Computed values

compound; symmetry; theory; remark; result
BaTiN2; I-42d; TASK; -; hole effective mass (harmonic mean over directions) 0.661 mₑ
CsRbSr2As2; P4mm; vdW-DF3-opt1; -; hole effective mass (harmonic mean over directions) 0.718 mₑ
Be8Se7O; P3m1; DFT (PBEsol); -; "hole effective mass (harmonic mean over directions) 0.451 mₑ; G_Hill 56.38 GPa; E_Hill 139.0 GPa; highest zone-center phonon frequency of the computed cell 610.4 1/cm; BeO–BeSe mixing energy (P63mc endmembers as reference) 126.3 meV per atom; Voigt-Reuss-Hill Poisson ratio ν_VRH 0.233"
SrZnNBr; R-3m; r2SCAN+D3(BJ); doubtful; hole effective mass (harmonic mean over directions) 4.460 mₑ
Mg2Nb2S7; C2/m; r2SCAN meta-GGA; -; hole effective mass (harmonic mean over directions) 0.859 mₑ
CaCdZnO3; P21/m; r2SCAN meta-GGA; doubtful; hole effective mass (harmonic mean over directions) 1.364 mₑ
SrInCuS3; Cmcm; DFT (PBEsol); doubtful; hole effective mass (harmonic mean over directions) 0.749 mₑ
GaVO4; P2/c; r2SCAN meta-GGA; doubtful; hole effective mass (harmonic mean over directions) 1.111 mₑ